DFT results

Sr3Si2B6O16 (P-1) / DFT-r2SCAN / second-order elastic constant C24: 6.3 GPa / second-order elastic constant C25: 2.9 GPa / second-order elastic constant C26: 7.8 GPa / second-order elastic constant C34: 18.0 GPa / second-order elastic constant C35: -2.7 GPa / second-order elastic constant C36: -4.3 GPa
ordered Ga0.6Al0.4 (P-1) / DFT-r2SCAN / second-order elastic constant C44: 12.0 GPa / second-order elastic constant C55: 17.1 GPa / second-order elastic constant C66: 7.4 GPa / second-order elastic constant C14: 0.5 GPa / second-order elastic constant C15: 7.3 GPa / second-order elastic constant C16: 1.4 GPa
CoNiPd (C2/m) / DFT-r2SCAN / second-order elastic constant C44: 47.7 GPa / second-order elastic constant C55: 102 GPa / second-order elastic constant C66: 114 GPa / second-order elastic constant C15: -30.6 GPa / second-order elastic constant C25: 13.2 GPa / second-order elastic constant C35: 18.0 GPa
LiCaGe2 (Pnma) / DFT-r2SCAN / second-order elastic constant C44: 31.0 GPa / second-order elastic constant C55: 33.3 GPa / second-order elastic constant C66: 41.1 GPa
LaInO3 (Imma) / DFT-r2SCAN / second-order elastic constant C44: 56.3 GPa / second-order elastic constant C55: 44.9 GPa / second-order elastic constant C66: 46.6 GPa
Ti3CuN (Cmcm) / DFT-r2SCAN / second-order elastic constant C44: 90.6 GPa / second-order elastic constant C55: 96.5 GPa / second-order elastic constant C66: 86.6 GPa
Mg3NbFe8 (R3m) / DFT-r2SCAN / second-order elastic constant C11: 206 GPa / second-order elastic constant C12: 74.5 GPa / second-order elastic constant C13: 60.4 GPa / second-order elastic constant C33: 206 GPa / second-order elastic constant C44: 66.9 GPa / second-order elastic constant C14: -8.5 GPa
NaHgPO4 (Cmcm) / DFT-r2SCAN / second-order elastic constant C44: 25.8 GPa / second-order elastic constant C55: 28.8 GPa / second-order elastic constant C66: 24.2 GPa
Y5Ge2O12 (C2/m) / DFT-r2SCAN / second-order elastic constant C11: 296 GPa / second-order elastic constant C12: 129 GPa / second-order elastic constant C13: 115 GPa / second-order elastic constant C22: 291 GPa / second-order elastic constant C23: 94.3 GPa / second-order elastic constant C33: 256 GPa
BaMnP2S8 (P-3) / DFT-r2SCAN / second-order elastic constant C15: -4.0 GPa
La5Pb3Sb (P6_3/mcm) / DFT-r2SCAN / second-order elastic constant C11: 102 GPa / second-order elastic constant C12: 34.2 GPa / second-order elastic constant C13: 32.2 GPa / second-order elastic constant C33: 34.9 GPa / second-order elastic constant C44: 24.3 GPa
KCuHfS3 (Cmcm) / DFT-r2SCAN / second-order elastic constant C44: 12.6 GPa / second-order elastic constant C55: 37.2 GPa / second-order elastic constant C66: 23.6 GPa
Eu3O4Br (Cmcm) / DFT-r2SCAN / second-order elastic constant C11: 148 GPa / second-order elastic constant C12: 64.8 GPa / second-order elastic constant C13: 58.5 GPa / second-order elastic constant C22: 167 GPa / second-order elastic constant C23: 71.2 GPa / second-order elastic constant C33: 178 GPa
SrRuIrB2 (I-4m2) / DFT-r2SCAN / second-order elastic constant C11: 273 GPa / second-order elastic constant C12: 77.8 GPa / second-order elastic constant C13: 37.7 GPa / second-order elastic constant C33: 134 GPa / second-order elastic constant C44: 24.4 GPa / second-order elastic constant C66: 138 GPa
Zr3PbO (Cmcm) / DFT-r2SCAN / second-order elastic constant C44: 27.2 GPa / second-order elastic constant C55: 57.4 GPa / second-order elastic constant C66: 84.7 GPa
C4H20MnN2O10S2 (P-1) / r2SCAN+U+rVV10 / second-order elastic constant C24: -4.1 GPa / second-order elastic constant C25: -1.7 GPa / second-order elastic constant C26: 3.1 GPa / second-order elastic constant C34: -9.9 GPa / second-order elastic constant C35: -5.0 GPa / second-order elastic constant C36: 0.3 GPa
Mg2Cu2Al3 (C2/m) / DFT-r2SCAN / second-order elastic constant C44: 72.9 GPa / second-order elastic constant C55: 45.5 GPa / second-order elastic constant C66: 33.2 GPa / second-order elastic constant C15: 6.6 GPa / second-order elastic constant C25: -0.5 GPa / second-order elastic constant C35: 19.0 GPa
AgGe2BO6 (C2/c) / DFT-r2SCAN / second-order elastic constant C11: 114 GPa / second-order elastic constant C12: 43.9 GPa / second-order elastic constant C13: 62.1 GPa / second-order elastic constant C22: 85.3 GPa / second-order elastic constant C23: 73.2 GPa / second-order elastic constant C33: 198 GPa
CoMnO4 (C2/m) / r2SCAN+U+rVV10 / second-order elastic constant C46: -48.0 GPa
Sc5Ru4Rh (P4/mmm) / DFT-r2SCAN / second-order elastic constant C11: 270 GPa / second-order elastic constant C12: 93.6 GPa / second-order elastic constant C13: 92.3 GPa / second-order elastic constant C33: 269 GPa / second-order elastic constant C44: 46.3 GPa / second-order elastic constant C66: 46.1 GPa
Hf3CoSi3 (C2/m) / DFT-r2SCAN / second-order elastic constant C11: 324 GPa / second-order elastic constant C12: 123 GPa / second-order elastic constant C13: 81.2 GPa / second-order elastic constant C22: 257 GPa / second-order elastic constant C23: 111 GPa / second-order elastic constant C33: 310 GPa
Sr2GaSnP (P2_1/m) / r2SCAN+rVV10 / second-order elastic constant C11: 64.0 GPa / second-order elastic constant C12: 18.4 GPa / second-order elastic constant C13: 23.2 GPa / second-order elastic constant C22: 100 GPa / second-order elastic constant C23: 20.0 GPa / second-order elastic constant C33: 59.6 GPa
KZrS2 (R-3m) / DFT-r2SCAN / second-order elastic constant C11: 120 GPa / second-order elastic constant C12: 31.1 GPa / second-order elastic constant C13: 35.8 GPa / second-order elastic constant C33: 107 GPa / second-order elastic constant C44: 41.7 GPa / second-order elastic constant C14: 18.0 GPa
Ba3Ru2O7 (I4/mmm) / DFT-r2SCAN / second-order elastic constant C11: 261 GPa / second-order elastic constant C12: 91.9 GPa / second-order elastic constant C13: 69.8 GPa / second-order elastic constant C33: 231 GPa / second-order elastic constant C44: 50.5 GPa / second-order elastic constant C66: 77.5 GPa